DFT results

| formula | space group | method | result |
|---|---|---|---|
| Rb3WF6 | P4/mnc, tetragonal | r2SCAN+U | energy above the convex hull 13 meV per atom; density ρ 4.69 g/cc |
| Ag2Bi2US6 | C2/m, monoclinic | r2SCAN+rVV10 | energy above the convex hull 30 meV per atom; E_coh per atom 3.96 eV/atom; density ρ 6.82 g/cc; ΔHf (incl. SOC) -0.640 eV/atom |
| TiPtGa | Cm, monoclinic | r2SCAN | energy above the convex hull 22 meV per atom; E_coh per atom 5.29 eV/atom; density ρ 10.18 g/cc; ΔHf (incl. SOC) -0.885 eV/atom |
| NaLiPdO2 | Imm2, orthorhombic | r2SCAN | energy above the convex hull 57 meV per atom; E_coh per atom 3.80 eV/atom; density ρ 4.59 g/cc |